Computed values

SrSm (R-3m), lattice fixed to that of CaSm by PBE -> mean density of states in a window of roughly ±0.2 eV centred on E<sub>F</sub> 4.131 states/eV per atom, avg. Fermi velocity v<sub>F</sub> 0.994 10⁵ m/s, spin polarisation in the vicinity of the Fermi level 76.70 %, largest atomic spin magnetic moment 5.682 Bohr magnetons